Crystal	Symmetry	Case	Theory	Remark	Result
CH3F on Rh(111)	-	-	rev-vdW-DF2	-	ΔZPE of adsorption 0.02 eV; q_ads (Bader) -0.03 e; adsorbate-induced work function change, one adsorbate per 1.01 nm² -0.54 eV; wavenumber of the stiffest harmonic adsorbate mode 3041 cm-1
free pair of neutral molybdenum and tungsten atoms	-	lowest state found, E_int/V_nn, with V_nn the nuclear repulsion energy	scalar-relativistic r²SCAN	not checked against measurements; lacks spin-orbit coupling, which matters here	screening function at r = 1.1 Å 0.00313; screening function at r = 1.2 Å 0.00200; screening function at r = 1.3 Å 0.00123; screening function at r = 1.4 Å 0.000709; screening function at r = 1.5 Å 0.000359; screening function at r = 1.6 Å 0.000133
near-interface Si dangling bond with three Si back-bonds at HfO2/Si(001)	-	0.6 Å into the Si from interface 1, the upper (001) face of Si against HfO2, total charge 0, reaction: among the atoms of Si• + HF, a step that breaks Si-Si, Hf-F and O-H and forms Si-F, Si-H and O-Hf	r²SCAN	one path at one site in one model; an end point may not be fully relaxed; the path dips below its end; not checked against measurements	reaction energy, ΔE -0.11 eV
gas-phase oxidative addition of SiH2Cl2 to Rh(acac) to form RhH(SiHCl2)(acac)	-	acac: acetylacetonate	ωB97X-D3(BJ)	a ground state's spin is unsure	entropy change at 298 K and 1 bar from the separated reactants to the singlet activated complex of step 2 of 2 -205.7 J/(mol K); ZPE(TS) − ΣZPE(separated reactants) for step 2 of 2 on the singlet path 7.2 kJ mol⁻¹
F-43m GaAs containing 3.4×10²⁰ cm⁻³ of Mg_Ga defects (1.56% of Ga sites)	-	neutral dopants in a periodic supercell, undoped r2SCAN lattice parameters, without SOC	LAK on r²SCAN geometries	not checked against measurements	number of free holes per dopant atom 1
gas-phase dissociative electron attachment e⁻ + MoO2Cl(OEt) → MoOCl(OEt)⁻ + O	-	-	r²SCAN-D4//ωB97X-D3(BJ)	not checked against measurements	thermodynamic threshold (T = 0 K) 5.30 eV
the reaction Al(N(CH3)2)(Me-amd)* → Al(N(CH3)2)* + Me-amd* on Al/Rh-terminated RhAl(110)	-	Me-amd: N,N'-dimethylacetamidinate	harmonic transition-state theory on optB88-vdW//rev-vdW-DF2	the same calculation in rev-vdW-DF2 missed its lab check on barriers	log10(k_f/s⁻¹) at 200 °C -0.3; log10(k_f/s⁻¹) at 300 °C 1.9; log10(k_f/s⁻¹) at 400 °C 3.5; common logarithm of the rate constant of the back reaction in s⁻¹ per site, at 300 °C and unit coverages 7.7
Gd–Ti co-doped polar o-phase HfO2 (Pca2_1) with Gd on 12.5% and Ti on 6.25% of cation sites, compensated by vacancies on 3.12% of O sites	-	zero stress, single Hf26Gd4Ti2O62 SQS cell, homogeneous polarization switching with polar and spacer layers interchanged	r²SCAN+rVV10	not checked against measurements; the polar phase is strongly distorted	switching barrier E_b 60.4 meV per formula unit; energy of the switched state relative to the initial state, with the dopant sites unchanged 54.2 meV per formula unit; P_sp (half the switching charge along c) 39.6 μC/cm2
gas-phase dissociation Ta(OMe)4⁺ → Ta(OMe)3 + OCH3⁺ (rearranged)	-	-	ωB97M-V//ωB97X-D3(BJ)	not checked against measurements	reaction energy for dissociation at 0 K 6.39 eV
purple gold (AuAl2)	Fm-3m	vacant gold site	PBEsol	the same calculation in r2SCAN missed its lab check on diffusion in compounds	diffusion barrier 1.84 eV; Q (formation plus migration), stoichiometric crystal at 300 °C 3.79 eV
hydroxylated monoclinic ZrO2 (-111) surface with a bridging OH density of 4.5 nm⁻²	-	reaction RuCpEt(CO)2 → Ru(C5H5)(CO)2* + Et* (RuCpEt(CO)2 = dicarbonyl(cyclopentadienyl)(ethyl)ruthenium), supercell area 1.33 nm², p_gas = 10 Pa	transition-state theory on optB88-vdW//r²SCAN+rVV10	r2SCAN+rVV10 missed its lab check on sticking probabilities; a higher saddle may lie on the way; a lower path may exist; the saddle covers only part of the step; with estimated vibrations	log k (base 10, k in s⁻¹) for the surface reaction from the adsorbed state at 250 °C -4.2
amorphous mixed oxide of indium, gallium and zinc in the atomic proportions 3:1:2	-	Ga atom (bonded to 4 O; 3.33 Å from the defect) at an O vacancy (charge +2; the missing O was bonded to 4 In; nearest metals In at 2.0 Å, In at 2.3 Å, In at 2.4 Å, In at 2.4 Å and Ga at 3.3 Å)	HSE06 on r²SCAN geometries	such values missed their lab check; a learned potential made the glass; includes a lasting rearrangement of the glass	C_Q(⁷¹Ga) 15.6 MHz
clean ruthenium (0001) surface	-	reaction [C4H9N]H* + HfCp(NMe2)3 → [C4H9N]Hf(C5H5)(NMe2)2* + HNMe2 (HfCp(NMe2)3 = (cyclopentadienyl)tris(dimethylamido)hafnium) at a full inhibitor layer of butylamine (bound by BuNH2 → C4H10N* + ½ H2; 2.5 per nm²), 1.57 nm² of surface per supercell	r²SCAN+rVV10	not checked against measurements; an unconfirmed saddle	saddle-point energy relative to the isolated reactants 0.47 eV; energy barrier with respect to the adsorbed state 1.35 eV
parallel-stacked bilayer MoS2 in AbA AbA registry	-	bottom-up stacking notation, uppercase anions	LDA	not checked against measurements	stacking energy relative to AbA BcB 69.71 meV per unit cell; perpendicular distance between facing atomic planes of neighbouring layers 3.658 angstrom
the reaction cyclo[CCHCH2CHCHCHCHCH]* → CHCHCHCHCHCH2CHC* on Al-terminated θ-CuAl2(001)	-	-	r²SCAN+rVV10//rev-vdW-DF2	the same calculation in rev-vdW-DF2 missed its lab check	E_a from the adsorbed reactant 1.23 eV
bond scission in adsorbed SiH2Br2 yielding SiHBr2* + H* on the Si/Ti-terminated (131) plane of the C54 polymorph of TiSi2 (Miller indices for a < b < c)	-	-	RPBE//rev-vdW-DF2	an adsorbate has partly split; the barrier may be too low, as DFT didn't follow the whole path; it probably has a faster way to split	E_a from the adsorbed reactant 0.39 eV
the aqueous cleavage of the Si-Si bond of SiH2(OH)-SiH2OH (a cluster model of silicon) by OH⁻	-	3 further explicit waters, etchant at 1 mol/L, associative path	ωB97M-V/SMD//B3LYP-D4	this method missed its lab check	ΔG(separated reactants → product complex) at 25 °C -144.9 kJ mol⁻¹
free-standing (100)-cut membrane of rutile-structured TiO2 (P42/mnm) comprising 6 cationic layers	-	2×2 surface supercell (54 Å²), each surface carrying 3 substitutional NH on O sites	r²SCAN+rVV10	not checked against measurements; sensitive to the arrangement of H	mean d(cation–NH) for NH bonded to 2 cations on the face with higher E_vac 1.93 angstrom; average net Bader charge of NH with 2 cation neighbors at the higher-vacuum-level surface -0.99 e; mean d(cation–NH2) for NH2 bonded to 2 cations on the face with higher E_vac 2.11 angstrom; average net Bader charge of NH2 with 2 cation neighbors at the higher-vacuum-level surface -0.55 e; average metal–oxygen bond distance for O bonded to 2 cations on the side with the higher vacuum level 1.85 angstrom; ⟨q_Bader⟩ of O bound to 2 cations at the higher-E_vac surface -1.09 e
anatase-phase TiO2 in which tin replaces 1 of the titanium atoms in 8 formula units	-	(101) epilayer with 0% biaxial strain, sp. gr. P-42m	PBEsol	not checked against measurements	computed band gap 2.18 eV
gaseous Mo(Me-amd)⁻	-	septet, anion of: (N,N'-dimethylacetamidinato)molybdenum	B2GP-PLYP-D3(BJ)//ωB97X-D3(BJ)	the triplet is spin-contaminated, so the true gap may differ much; a ground state's spin is unsure	electronic energy of the triplet relative to the septet 0.51 eV
one boron atom introduced into the amorphous MoN structure	-	in one cell, at the most stable site, with nearby atoms N 1.45, N 1.46, N 1.47, Mo 2.47, Mo 2.47, Mo 2.48 Å away, without zero-point energy	RPBE on rescaled r²SCAN geometries	not checked against measurements; a learned potential made the glass	solution energy at the most stable site (per atom, from α-rhombohedral B) 0.07 eV
copper (Cu)	Fm-3m	Ru-O pair (Ru on Cu's site and interstitial O), supercell, N_sites = 108	PBEsol on rescaled r²SCAN geometries	not checked against measurements	binding energy of the lowest-energy configuration found (positive = attractive) 0.044 eV
indium(III) nitride (InN)	P63mc	inclusion of four cubically stacked layers on (0001), for the two interfaces together	LDA on r²SCAN geometries	-	change in electron potential energy across the fault in the direction of the cation face -0.330 eV
adsorbate-free CoSi2(111) cut to expose an intact Si-Co-Si sandwich layer	-	surface Si atom (bonded to 3 Co and 3 Si, and to Si of the adsorbate; level with the adsorbate-free surface's top heavy atom; one of 2 alike) beside reacted SiH2I2 (split into SiH2 (on Co and Si) and 2 × I (on Co and Si)), adsorbate coverage of 0.91 per nm²	r²SCAN+rVV10	other products may be lower	shortest Si–Co bond 2.21 angstrom; d_max(Si–Co) 2.26 angstrom; shortest Si-Si bond distance 2.59 angstrom; largest bonded Si–Si distance 2.62 angstrom; Si–Si(adsorbate) bond length 2.52 angstrom
joint attack of aqueous HF and H3O⁺ on cluster-modeled low-k organosilicate (Si(CH3)2F-OSiH3) with Si-O bond rupture	-	direct mechanism with no adduct intermediate, 3 additional explicit waters, preformed etchant complex at 1 mol/L	ωB97M-V/SMD//B3LYP-D4	this method missed its lab check	reactant-complex free energy at 25 °C, referenced to the free reactants 31.0 kJ mol⁻¹; Gibbs energy of activation Δ‡G with respect to the separate reactants (Si-F forms as Si-O breaks, transfer of 3 H, T = 25 °C) 87.5 kJ mol⁻¹; ΔG(separated reactants → product complex) at 25 °C 19.5 kJ mol⁻¹
hydrogen-free silicon oxycarbide glass with 9 atomic percent carbon (simulated as Si42C10O64)	-	reaction Si-C + H2 → Si-H + H-C of one molecule with one Si-C bond, at a representative 1.89 Å Si–C bond, with the attacked Si coordinated by 2 O and 2 C, and the leaving C by 4 Si at 84°, 103° and 112° to that bond	r²SCAN on r²SCAN+rVV10 geometries	the same calculation in r2SCAN+rVV10 missed its lab check on reaction energies; the glass is a bond-switching model	ΔE_r with respect to the isolated gas molecule and the empty glass host (exothermic if < 0) 0.76 eV
isolated neutral La atom	-	lowest-energy state found with spin polarization allowed	scalar-relativistic LDA	-	net number of unpaired spins 1
the Σ17 (223)[1-10] symmetric tilt grain boundary in CsCl-type RuAl	-	-	PBEsol + Landauer transport	the same calculation in r2SCAN missed its lab check on pure metals' clean boundaries	resistance-area product 0.873 fΩ m²; mean probability of electron backscattering at the interface 54.7 %; G/A (Landauer) 0.6258 ×10¹⁵ S/m²
nickel monosilicide (NiSi)	Pnma	randomly placed interstitial N atoms, N_defects/N_sites = 6.2/100, static ions, directional average	LDA + Kubo-Greenwood on PBEsol geometries	not checked against measurements; a cell changed shape, which a film might not allow	residual resistivity ρ_0 123 μΩ-cm; specific residual resistivity of the defects ρ_0/c 20 μΩ cm per % of sites
aluminum (Al)	Fm-3m	cobalt at a substitutional site	RPBE + defect scattering theory	-	specific residual resistivity (dilute limit) 3.50 μΩ cm per at.%
gas-phase reaction ZrF4 + H2O → ZrF3(OH) + HF	-	-	r²SCAN-D4//PBE0-D3(BJ)	not checked against measurements	enthalpy of reaction at 298 K 46.9 kJ mol⁻¹
6-atom Ir cluster on the Co(0001) surface	-	energetically best arrangement flat on the substrate	RPBE	-	minimum Ir–Ir distance within the cluster 2.58 angstrom; shortest bond length to surface Co 2.47 angstrom; cluster net charge from Bader analysis -1.55 e; Σm_Hirshfeld over the cluster atoms (spin only) 4.5 μ_B; cluster–support adhesion energy, E_adh (gas-phase cluster fixed in the adsorbed geometry as reference, positive for binding) 14.00 eV